Formula, Symmetry, System, Method, Remark, Result
zinc-blende GaAs, F-43m, "interstitial Si, in the lowest form on its migration path", r²SCAN, a rival form or path lies close; this method missed its lab check, minimum principal component of the elastic dipole tensor for q = 0 (positive = expansive) 7.3 eV; intermediate eigenvalue of the elastic dipole tensor in charge state 0 (positive for lattice expansion) 9.4 eV; maximum eigenvalue of the elastic dipole tensor Pij for q = 0 (positive = expansive) 20.2 eV
α-Al2O3, -, "Hf-for-Al substitution complexed with a Zn-for-Al substitution, most stable configuration of each charge state", r²SCAN, the supercell may bias an open shell's anisotropy; not checked against measurements, "lowest diagonal component of the elastic dipole tensor in its principal axes, for charge state -1 and a Fermi level at the valence band edge (positive if it swells the crystal) 18.8 eV; elastic dipole tensor, middle principal component, q = -1, EF at VBM, positive if the defect expands the lattice 29.3 eV; maximum eigenvalue of the elastic dipole tensor Pij for q = -1 and EF = E_VBM (positive = expansive) 34.9 eV"
4H-SiC, P63mc, "B on Si's site next to Cl on C's site, in its lowest form at each charge", DD-r2SCAN, not checked against measurements, minimum principal component of the elastic dipole tensor for q = 0 (positive = expansive) 2.7 eV; intermediate eigenvalue of the elastic dipole tensor in charge state 0 (positive for lattice expansion) 7.5 eV; maximum eigenvalue of the elastic dipole tensor Pij for q = 0 (positive = expansive) 13.3 eV